Calculated properties

Within r2SCAN+rVV10, Fm-3m PtIn2(111) on P63mc BeO(10-10) is found to have a smallest cross-interface atomic separation of 2.36 angstrom and an interfacial dipole of 0.488 eV.
Within DFT-r2SCAN, the (310) surface of Sc2AlSi2 (P4/mbm) is found to have a WF of 3.9 eV.
Fm-3m TiN(100) on Cmc21 Al4CO4(010) was studied in r2SCAN+rVV10 with HSE06 band edges (remark: this method failed a lab check: a barrier's change between two metals on one substrate), where its n-type Schottky barrier height equals 1.30 eV and its p-type Schottky barrier height equals 3.91 eV.
In₃ZnZr₂ (Cmmm, #65) (partner: GaN(10-10), face: (1 3 1)) was studied in r2SCAN+rVV10 with HSE06's edges, where its Φ_Bn at the GaN(10−10) interface (r2SCAN+rVV10, HSE06 band edges) equals 1.23 eV and its hole Schottky barrier in contact with GaN(10−10) from r2SCAN+rVV10 using HSE06 band edges equals 2.02 eV.
Within r2SCAN+rVV10 with HSE06 band edges, Cmcm TiSi2(010) on Fm-3m TbN(100) (remark: this method failed a lab check: a barrier's change between two metals on one substrate; 4f levels left out) is found to have an n-type Schottky barrier height of -0.142 eV and a p-type Schottky barrier height of 0.871 eV.
Within r2SCAN+rVV10, a Ca(111)/CaIn₂P₂(0001) stack, fit 3 (remark: this method failed a lab check: work of separation) is found to have an ideal work of separation (W_sep) of 2.17 J/m².
Within r2SCAN+rVV10 with HSE06 band edges, a CaWO₄(001)/Ca₃VN₃(100) stack is found to have a band offset VBM(CaWO₄) − VBM(Ca₃VN₃) of -4.68 eV and a band offset CBM(CaWO₄) − CBM(Ca₃VN₃) of -1.01 eV.
Within DD-r2SCANH with spin-orbit coupling, Hf₃GeO₈ (I-42m, #121) is found to have a difference between the lowest direct and fundamental band gaps (E_dir − E_g) in DD-r2SCANH of 0.15 eV.